Computed values

Task: estimate the r²SCAN+U result for Li6Mn5SbO12 (C2).
Answer: number of electrons in occupied 2p states per O atom 5.2 and barycentre of the filled part of the O 2p band referenced to the valence band edge E$_{v}$ -4.12 eV

Task: estimate the r²SCAN result for La$_{6}$Zn$_{2}$C (P2$_{1}$/c, monoclinic).
Answer: number of electrons in occupied 2p states per C atom 3.0 and occupied C 2p band center relative to the Fermi level -2.18 eV

Q: What does r²SCAN give for Pd$_{8}$Ag$_{2}$Bi (C2/m, monoclinic)?
A: The number of electrons in occupied 6p states per Bi atom is 2.9 and the occupied Bi 6p band center relative to the Fermi level is -4.57 eV.

Task: estimate the r²SCAN result for Ba2CuTeO6 (No. 139).
Answer: number of electrons in occupied 5p states per Ba atom 5.9, barycentre of the filled part of the Ba 5p band referenced to the valence band edge E$_{v}$ -10.53 eV, number of electrons in occupied 3d states per Cu atom 9.2, barycentre of the filled part of the Cu 3d band referenced to the valence band edge E$_{v}$ -2.09 eV, number of electrons in occupied 5s states per Te atom 0.7 and barycentre of the filled part of the Te 5s band referenced to the valence band edge E$_{v}$ -9.60 eV

Q: What does r²SCAN+rVV10 give for NaPuI$_{4}$ (C2/m, monoclinic)?
A: The number of electrons in occupied 6d states per Pu atom is 2.0, the number of electrons in occupied 5f states per Pu atom is 5.3, the barycentre of the filled part of the Pu 5f band referenced to the valence band edge E$_{v}$ is -0.56 eV, the number of electrons in occupied 5p states per I atom is 5.3 and the barycentre of the filled part of the I 5p band referenced to the valence band edge E$_{v}$ is -1.92 eV.

Q: What does r²SCAN+U+rVV10 give for TlFe2SnCl8 (P1)?
A: The number of electrons in occupied 6s states per Tl atom is 2.0, the barycentre of the filled part of the Tl 6s band referenced to the valence band edge E$_{v}$ is -3.54 eV, the number of electrons in occupied 6p states per Tl atom is 0.7, the number of electrons in occupied 3d states per Fe atom is 6.0, the barycentre of the filled part of the Fe 3d band referenced to the valence band edge E$_{v}$ is -4.92 eV and the number of electrons in occupied 5s states per Sn atom is 1.9.

Task: estimate the r²SCAN+rVV10 result for orthorhombic CsPbCl3 (Pnma).
Answer: number of electrons in occupied 5p states per Cs atom 6.0, barycentre of the filled part of the Cs 5p band referenced to the valence band edge E$_{v}$ -7.53 eV, number of electrons in occupied 6s states per Pb atom 1.9, barycentre of the filled part of the Pb 6s band referenced to the valence band edge E$_{v}$ -6.68 eV, number of electrons in occupied 6p states per Pb atom 1.3 and number of electrons in occupied 3p states per Cl atom 5.6

Q: What does r²SCAN give for Sc5HfAg4 (P4/mmm)?
A: The number of electrons in occupied 3d states per Sc atom is 1.8, the occupied Sc 3d band center relative to the Fermi level is -1.55 eV, the number of electrons in occupied 5d states per Hf atom is 3.2, the occupied Hf 5d band center relative to the Fermi level is -1.01 eV, the number of electrons in occupied 4d states per Ag atom is 9.7 and the occupied Ag 4d band center relative to the Fermi level is -5.38 eV.

Task: estimate the r²SCAN result for MnRu$_{2}$Rh$_{9}$ (P$\bar{1}$, triclinic).
Answer: number of electrons in occupied 3d states per Mn atom 5.5, occupied Mn 3d band center relative to the Fermi level -2.91 eV, number of electrons in occupied 4d states per Ru atom 7.1, occupied Ru 4d band center relative to the Fermi level -3.10 eV, number of electrons in occupied 4d states per Rh atom 8.2 and occupied Rh 4d band center relative to the Fermi level -3.10 eV

Task: estimate the r²SCAN result for K$_{2}$LaCdF$_{8}$ (Pmmm, orthorhombic).
Answer: number of electrons in occupied 4d states per Cd atom 10, barycentre of the filled part of the Cd 4d band referenced to the valence band edge E$_{v}$ -4.77 eV, number of electrons in occupied 2p states per F atom 5.6 and barycentre of the filled part of the F 2p band referenced to the valence band edge E$_{v}$ -1.42 eV

Task: estimate the r²SCAN+rVV10 result for Sb$_{7}$O$_{6}$F$_{9}$ (Aem2, orthorhombic).
Answer: number of electrons in occupied 5s states per Sb atom 1.6, barycentre of the filled part of the Sb 5s band referenced to the valence band edge E$_{v}$ -5.87 eV, number of electrons in occupied 5p states per Sb atom 1.4, barycentre of the filled part of the Sb 5p band referenced to the valence band edge E$_{v}$ -3.90 eV, number of electrons in occupied 2p states per O atom 5.0 and barycentre of the filled part of the O 2p band referenced to the valence band edge E$_{v}$ -3.08 eV

Task: estimate the r²SCAN result for BaCa$_{5}$Zn$_{6}$ (Cmmm, orthorhombic).
Answer: number of electrons in occupied 5p states per Ba atom 6.0, occupied Ba 5p band center relative to the Fermi level -13.67 eV, number of electrons in occupied 3d states per Zn atom 10 and occupied Zn 3d band center relative to the Fermi level -7.19 eV